gas-phase dissociative electron attachment e⁻ + SnH2(NMe2) → SnH2⁻ + NMe2 | CCSD(T)//ωB97X-D3(BJ) (remark: not checked against measurements) | thermochemical threshold Eth(0 K): 0.44 eV
the gas-phase dissociative electron attachment e⁻ + Ir(MeCp)(C2H4)2 → Ir(C2H4)2⁻ + MeCp | ωB97M-V//ωB97X-D3(BJ) (remark: not checked against measurements) | thermochemical threshold Eth(0 K): 3.05 eV
the gas-phase dissociative ionization e⁻ + n-C5H12 → CH3CH2CH2CH2CH2⁺ (rearranged) + H + 2 e⁻, parent molecule: pentane | PBE0-D3(BJ)//ωB97X-D3(BJ) | thermochemical threshold Eth(0 K): 11.04 eV
the gas-phase ion-pair formation e⁻ + RhOCl → RhCl⁺ + O⁻ + e⁻ | r²SCAN-D4//ωB97X-D3(BJ) (remark: not checked against measurements) | thermochemical threshold Eth(0 K): 11.61 eV
gas-phase dissociative electron attachment e⁻ + GaMe(hfac) → GaMe + hfac⁻, hfac: hexafluoroacetylacetonato | PBE0-D3(BJ)//ωB97X-D3(BJ) (remark: not checked against measurements) | thermochemical threshold Eth(0 K): -0.58 eV
SiClBr⁺ + O + 2e⁻ channel in electron ionization of gaseous SiOClBr | PBE0-D3(BJ)//ωB97X-D3(BJ) (remark: not checked against measurements) | thermochemical threshold Eth(0 K): 14.60 eV
gas-phase ion-pair formation e⁻ + BMe(OH) → B(OH)⁺ + CH3⁻ + e⁻ | PBE0-D3(BJ)//ωB97X-D3(BJ) (remark: not checked against measurements) | thermochemical threshold Eth(0 K): 12.18 eV
gas-phase dissociative ionization e⁻ + As(SiMe3)Cl2 → AsCl2 + SiMe3⁺ + 2 e⁻ | CCSD(T)//ωB97X-D3(BJ) (remark: not checked against measurements) | thermochemical threshold Eth(0 K): 9.01 eV
the gas-phase ion-pair formation e⁻ + RhOF2 → RhF2⁺ + O⁻ + e⁻ | r²SCAN-D4//ωB97X-D3(BJ) (remark: not checked against measurements) | thermochemical threshold Eth(0 K): 12.80 eV
gas-phase dissociative ionization e⁻ + Hdmpd → (CH3)2CCHCCH2 + CH3⁺ + 2 e⁻, parent molecule: 2,4-dimethyl-1,3-pentadiene | r²SCAN-D4//ωB97X-D3(BJ) | thermochemical threshold Eth(0 K): 13.35 eV
gas-phase ion-pair formation e⁻ + SiBr(OMe) → SiBr⁺ + OCH3⁻ + e⁻ | CCSD(T)//ωB97X-D3(BJ) (remark: not checked against measurements) | thermochemical threshold Eth(0 K): 10.51 eV
polar dissociation of an isolated SiH3Cl molecule to SiH3⁺ and Cl⁻ by electron impact | PBE0-D3(BJ)//ωB97X-D3(BJ) (remark: not checked against measurements) | thermochemical threshold Eth(0 K): 9.24 eV
polar dissociation of an isolated CHFClI molecule to CHClI⁺ and F⁻ by electron impact | PBE0-D3(BJ)//ωB97X-D3(BJ) (remark: not checked against measurements) | thermochemical threshold Eth(0 K): 9.23 eV
polar dissociation of an isolated NbH4 molecule to NbH3⁺ and H⁻ by electron impact | CCSD(T)//ωB97X-D3(BJ) (remark: not checked against measurements) | thermochemical threshold Eth(0 K): 10.06 eV
dipolar dissociation (DD) channel e⁻ + PCl2(SH) → [SH]⁻ + [PCl2]⁺ + e⁻ (gas phase) | CCSD(T)//ωB97X-D3(BJ) (remark: not checked against measurements) | thermochemical threshold Eth(0 K): 8.95 eV
process e⁻ + Ge(OH)2 → Ge(OH)⁻ + OH (DEA, gas phase) | r²SCAN-D4//ωB97X-D3(BJ) (remark: not checked against measurements) | thermochemical threshold Eth(0 K): 3.72 eV
the gas-phase dissociative ionization e⁻ + GeH2MeCl → GeHMeCl⁺ + H + 2 e⁻ | PBE0-D3(BJ)//ωB97X-D3(BJ) (remark: not checked against measurements) | thermochemical threshold Eth(0 K): 10.80 eV
reaction MgHCl(g) + e⁻ → MgCl(g) + H⁻(g) | PBE0-D3(BJ)//ωB97X-D3(BJ) (remark: not checked against measurements) | thermochemical threshold Eth(0 K): 2.17 eV
reaction CHFBr(g) + e⁻ → CHBr(g) + F⁻(g) | CCSD(T)//ωB97X-D3(BJ) (remark: not checked against measurements; a ground state's spin is unsure; spin-contaminated) | thermochemical threshold Eth(0 K): 1.42 eV
the gas-phase dissociative electron attachment e⁻ + Mo(CO)2(CNMe) → Mo(CO)(CNMe)⁻ + CO, CNMe: methyl isocyanide | CCSD(T)//ωB97X-D3(BJ) (remark: not checked against measurements; some of this molecule's thresholds have a large triples correction) | thermochemical threshold Eth(0 K): 1.19 eV
gas-phase dissociative electron attachment e⁻ + As(iPr)Cl2 → As(iPr)Cl + Cl⁻ | r²SCAN-D4//ωB97X-D3(BJ) (remark: not checked against measurements) | thermochemical threshold Eth(0 K): -0.23 eV
gas-phase dissociative electron attachment e⁻ + RuCpEt(CO) → RuCp(CO)⁻ + C2H5 | PBE0-D3(BJ)//ωB97X-D3(BJ) (remark: not checked against measurements) | thermochemical threshold Eth(0 K): 1.71 eV
the gas-phase dissociative ionization e⁻ + AlMe(OH2) → Al(OH2)⁺ + CH3 + 2 e⁻ | B2GP-PLYP-D3(BJ)//ωB97X-D3(BJ) (remark: not checked against measurements) | thermochemical threshold Eth(0 K): 7.93 eV
reaction TiF3(NH2)(g) + e⁻ → TiF2(NH2)(g) + F⁻(g) | B2GP-PLYP-D3(BJ)//ωB97X-D3(BJ) (remark: not checked against measurements) | thermochemical threshold Eth(0 K): 2.43 eV
gas-phase dissociative electron attachment e⁻ + guan → (CH3)2NC(N)NCH(CH3)2⁻ + iPr, parent molecule: the neutral radical of the N,N'-diisopropyl-2-dimethylamidoguanidinato ligand | ωB97M-V//ωB97X-D3(BJ) (remark: not checked against measurements) | thermochemical threshold Eth(0 K): 1.17 eV
the gas-phase dissociative electron attachment e⁻ + HfF2(NH3) → HfF(NH3) + F⁻ | r²SCAN-D4//ωB97X-D3(BJ) (remark: not checked against measurements; the spin-orbit correction may lower a closed shell slightly too much) | thermochemical threshold Eth(0 K): 3.56 eV
ionizing collision of an electron with a free SiFBrI molecule producing SiBrI + F⁺ + 2e | PBE0-D3(BJ)//ωB97X-D3(BJ) (remark: not checked against measurements) | thermochemical threshold Eth(0 K): 22.09 eV
the gas-phase dissociative electron attachment e⁻ + TiCpCl2 → TiCl2 + Cp⁻ | ωB97M-V//ωB97X-D3(BJ) (remark: not checked against measurements) | thermochemical threshold Eth(0 K): 2.16 eV
the gas-phase dissociative ionization e⁻ + NiH(acac) → Ni(acac) + H⁺ + 2 e⁻, acac: acetylacetonato | r²SCAN-D4//ωB97X-D3(BJ) (remark: not checked against measurements) | thermochemical threshold Eth(0 K): 16.14 eV
dissociative electron attachment to gas-phase IrFCl3 yielding IrCl3⁻ + F | B2GP-PLYP-D3(BJ)//ωB97X-D3(BJ) (remark: not checked against measurements; a ground state's spin is unsure) | thermochemical threshold Eth(0 K): -0.25 eV
polar dissociation of an isolated AlCl(OH)2 molecule to Al(OH)2⁺ and Cl⁻ by electron impact | ωB97M-V//ωB97X-D3(BJ) (remark: not checked against measurements; a structure keeps a stray imaginary mode) | thermochemical threshold Eth(0 K): 8.74 eV
process e⁻ + Mo(C2H4)(CO) → Mo(CO)⁻ + C2H4 (DEA, gas phase) | CCSD(T)//ωB97X-D3(BJ) (remark: not checked against measurements; a ground state's spin is unsure) | thermochemical threshold Eth(0 K): 0.51 eV